With B2GP-PLYP-D3(BJ)//ωB97X-D3(BJ), we obtain for the gas-phase dissociative electron attachment e⁻ + IrOCl4 → IrCl4 + O⁻ (remark: not checked against measurements) a minimum energy thermochemically required for the reaction at 0 K of 1.90 eV.